According to r2SCAN+rVV10, a surface Ni atom (bonded to 6 Al and 4 Ni, and to Ga of the adsorbate; 0.2 Å below the adsorbate-free surface's top heavy atom) beside reacted GaCl3 (split into Cl2Ga (on Al and Ni) and Cl (on Al and Ni)) on bare NiAl(110) (coverage 1.08 per nm²) (remark: other products may be lower) has a shortest Ni-Al bond distance of 2.41 Å, a maximum Ni–Al bond length of 2.59 Å, a Ni-Ni bond length (min) of 2.76 Å, a maximum Ni–Ni bond length of 2.82 Å and a surface–adsorbate Ni–Ga bond length of 2.25 Å.
According to r2SCAN+rVV10, polar orthorhombic (Pca21) ZrO2 with Gd on 6.25% of the cation sites and compensating vacancies on 1.56% of the O sites ((001) film at -2% biaxial strain, one quasi-random Zr30Gd2O63 cell) has an average volume per cation of 33.49 Å3, an avg. polar displacement of anions vs. ideal fluorite lattice sites of 0.264 Å and a σin-plane, mean (+ tensile, − compressive) of -9.2 GPa.